First-principles data

compound; symmetry; case; theory; remark; magnetic moment [μB per atom]
Cu2MnF8; P21/c; -; r2SCAN; -; 0.45
normal spinel copper(II) gallate; -; -; PBE; -; 0.14
CrPS4; -; sheet; PBEsol; -; 0.50
orthorhombic Co3PtSi4; Amm2, #38; (010)-plane biaxial strain: +1.5%, cell clamped out of plane; PBE; -; 0.21
cubic Ba2LuO6V; Fm-3m, #225; -; PBE+U; -; 0.00
monoclinic B3Co4; C2/c, #15; uniaxially strained by +1.5% along [010]; PBEsol; -; 0.12
h-yttrium orthoferrite; P6_3/mmc, #194; +4.5% (0001) biaxial strain; r2SCAN; not the ground state; 1.00
orthorhombic Fe3MnPd2Pt2; Pmmm, #47; -; PBEsol; -; 1.65
NbVN2; P4/mmm; -; PBE; -; 0.24
NaFeTaO4; P4322; -; r2SCAN; -; 0.00
monoclinic CdCrO2; P2_1/m, #11; -; rSCAN; -; 0.92
orthorhombic CrIr3O6; Cmmm, #65; -; PBE+U; -; 0.00
rhombohedral CoCu; R-3m, #166; at the lattice parameters of RhCo; PBEsol; doubtful; 0.84
tetragonal O6PbRu2Sr; I-42m, #121; +2% (110) biaxial strain; PBEsol; -; 0.31
tetragonal Ni2Pt; I4/mmm, #139; at the lattice parameters of PtCu2; PBE; -; 0.56
TaVSe5; I4mm; -; PBE; -; 0.12